Simulation summary

AgTaS3 in Cmcm (element: S) was studied in r2SCAN, initial state alone, where its site-averaged S 2p3/2 BE (initial-state approximation) equals 161.49 eV and its range of initial-state S 2p3/2 binding energies across sites equals 0.04 eV.
monoclinic Ag₄TeSeS₆ in #8 (element: S) was studied in r2SCAN, initial state alone, where its site-averaged S 2p3/2 BE (initial-state approximation) equals 162.06 eV and its range of initial-state S 2p3/2 binding energies across sites equals 2.71 eV.